First-principles data

GeS2 (space group #122) / r2SCANh / total magnetic moment per atom 0.00 μB/atom
TiNbAs (space group #62) / r2SCAN / V/N 16.7 Å³/atom